Computed values

1. BiIn2SbTe6 (space group Pm): rVV10 lowest optical-branch frequency at the BZ center (negative for an imaginary mode) 28.82 cm^-1
2. PdNiO$_{2}$ (space group R$\bar{3}$m), (0001)-plane biaxial strain: +0.5%: HSE06 lowest optical-branch frequency at the BZ center (negative for an imaginary mode) -355.9 cm^-1
3. SrCu$_{2}$O$_{2}$ (space group I4$_{1}$/amd), -1.6% strain applied along the [110] axis: PBEsol lowest optical-branch frequency at the BZ center (negative for an imaginary mode) 49.41 cm^-1, mean clamped-ion dielectric constant 6.299, orientationally averaged refractive index in the long-wavelength limit 2.510
4. La2S3 (space group P-3m1): PBEsol lowest optical-branch frequency at the BZ center (negative for an imaginary mode) 79.97 cm^-1, mean clamped-ion dielectric constant 7.326, orientationally averaged refractive index in the long-wavelength limit 2.707, refractive index difference n$_{e}$ − n$_{o}$ -0.021; vs experiment: La2S3 (phase not stated): refractive index 2.85 (at 589 nm); La2S3 (γ, Th3P4-defect structure, I-43d): electronic permittivity 7
5. NaIn$_{3}$Sb$_{2}$Te$_{2}$ (space group P$\bar{4}$m2): SevenNet-0 (machine-learned potential) lowest optical-branch frequency at the BZ center (negative for an imaginary mode) 30.71 cm^-1
6. NbMoVCrC2 (space group P4mm): HSE06 lowest optical-branch frequency at the BZ center (negative for an imaginary mode) 167.3 cm^-1
7. Mg$_{2}$YAs$_{2}$ (space group P$\bar{3}$m1): r2SCAN lowest optical-branch frequency at the BZ center (negative for an imaginary mode) 129.0 cm^-1
8. LaScTa2O8 (space group C2), on the lattice of LaLuTa2O8: r2SCAN lowest optical-branch frequency at the BZ center (negative for an imaginary mode) 58.29 cm^-1
9. YCuSe2 (space group R-3m): PBEsol lowest optical-branch frequency at the BZ center (negative for an imaginary mode) 53.75 cm^-1
10. BaCu$_{2}$AsP (space group I4mm): PBEsol lowest optical-branch frequency at the BZ center (negative for an imaginary mode) 42.14 cm^-1
11. Zr$_{3}$N$_{2}$ (space group R$\bar{3}$m), -2.4% strain applied along the [1$\bar{1}$00] axis: r2SCAN lowest optical-branch frequency at the BZ center (negative for an imaginary mode) 115.3 cm^-1
12. SrAl$_{2}$S$_{4}$ (strontium thioaluminate) (space group I422), (110)-plane biaxial strain: +1.6%: r²SCAN+D3(BJ) lowest optical-branch frequency at the BZ center (negative for an imaginary mode) 64.02 cm^-1, mean clamped-ion dielectric constant 4.257, orientationally averaged refractive index in the long-wavelength limit 2.063